First-principles data

1. RuCuZn (P4/nmm), lattice fixed to that of RuCuAl: LDA average DOS within approximately ±0.2 eV of the Fermi level 0.300 states/eV per atom
2. SbAlNP (P222_1): r2SCAN average DOS within approximately ±0.2 eV of the Fermi level 0.124 states/eV per atom
3. MgBe2Se3 (Cc): r2SCAN hole effective mass (harmonic mean over directions) 0.488 m_0, Voigt–Reuss–Hill shear modulus 35.82 GPa, polycrystalline Young's modulus (Hill) 91.44 GPa, Poisson's ratio from the Hill-averaged bulk and shear moduli 0.276, longitudinal sound velocity v_l (polycrystalline) 5.466 km s⁻¹
4. La4NiPt3Si4 (C2), at 1 GPa: PBEsol softest optical mode frequency at q = 0 (negative if unstable) 61.51 1/cm
5. K2TlVSe4 (I-42m): r2SCAN lattice constant a 7.942 angstrom, lattice parameter c 7.767 angstrom, mass density 4.403 g cm⁻³, mean NN distance 2.638 angstrom, shortest K–neighbor distance in the first coordination shell 3.279 angstrom, distance from potassium to the furthest atom in its first coordination sphere 3.279 angstrom
6. CsRb3Fe2O4 (Amm2): BEEF-vdW (remark: doubtful: it includes the strain energy of another functional's geometry) formation energy per atom -1.18 eV/atom
7. TiSi3C4 (Pmm2), -0.5% biaxial strain parallel to (001): r2SCAN volume 11.0 Å³/atom
8. MgCdZn3S5 (R3m), +2% axial strain along [1-100] at fixed cross-section: HSE06 computed minimum direct band gap 2.811 eV
9. Ba3Si5 (P-62m): PBEsol volume 27.4 Å³/atom
10. Pb2TeI2 (R-3m): vdW-DF3-opt2 formation energy per atom -0.72 eV/atom
11. Rh3Ga (Pm-3m): LDA volume 13.4 Å³/atom
12. LaAgO2 (P6_3/mmc): r2SCAN (remark: doubtful: two programs disagree under PBEsol) mean κ_lat (T = 300 K) 10.08 W/(m K), κ_L perpendicular to c at 300 K 9.216 W/(m K), c-axis lattice thermal conductivity at 300 K 11.79 W/(m K), isotopically pure lattice thermal conductivity κ_pure at 300 K, averaged over x, y and z 10.16 W/(m K)